amorphous InGaZnO4, O atom (bonded to 1 Ga and 2 Zn; 3.78 Å from the defect) at an O vacancy holding two H (charge +2; as one H on metal and a hydroxyl; the missing O was bonded to 3 In; nearest metals In at 2.0 Å, In at 2.1 Å, In at 2.3 Å, Zn at 3.1 Å and In at 3.2 Å) | HSE06 on r2SCAN geometries (remark: such values missed their lab check; a learned potential made the glass) | electric quadrupole coupling constant C_Q of the O-17 nucleus: 4.79 MHz